First-principles data

[vdW-DF2] BaAlSiF [P4/nmm, tetragonal], neutral F monovacancy, relative to the pure elements, supercell of 32 atoms: ΔE_f = 6.02 eV